PBEsol gives tungsten at the zirconium position (WZr) in B1 zirconium(III) nitride (1 in 16) a unit cell dimension a of 4.534 Å, an average bond length at the dopant site (6 nearest neighbors) of 2.251 Å and an atomic volume change ΔΩ/Ω0 of -1.185 %.
PBEsol predicts that Nb2TaCN2 (P-6m2) (under +1.5% of biaxial strain in the (0001) plane (on the ordered crystal's own axes)) has a unit cell dimension a of 3.006 Å and a unit cell dimension c of 8.522 Å.
PBE gives Fe substituting for Ta in a sheet of TaWSe4 (1 in 6) a unit cell dimension a of 3.369 Å, a cell parameter along the b axis of 5.858 Å, a height difference Δz between the highest and lowest atoms of 3.420 Å, an average bond length at the dopant site (6 nearest neighbors) of 2.446 Å and an areal strain based on area per atom of -1.754 %.
Experimentally, CuScO2 (R-3m) has a = 3.22, c = 17.099 Å (delafossite). PBEsol gives delafossite copper scandium oxide (R-3m) a unit cell dimension a of 3.201 Å and a unit cell dimension c of 16.96 Å.